r2SCAN meta-GGA run on hexagonal Rh₆ZnGaSn₄ in #191, on the lattice of Co6ZnGaSn4 finished: softest optical mode frequency at q = 0 (negative if unstable) = -79.35 cm-1
MACE-MPA-0 (machine-learned potential) run on tetragonal NbCoGa₂ in #123, -1% uniaxial strain along [100] finished: softest optical mode frequency at q = 0 (negative if unstable) = 122.3 cm-1
AM05 run on cubic RbLi₂As in #225 finished: softest optical mode frequency at q = 0 (negative if unstable) = 93.77 cm-1, average high-frequency dielectric constant = 8.070, n∞ (orientational average) = 2.841, ne − no = 0.000
DFT (PBEsol) run on La4Sc4SeS in C2/m finished: softest optical mode frequency at q = 0 (negative if unstable) = 15.90 cm-1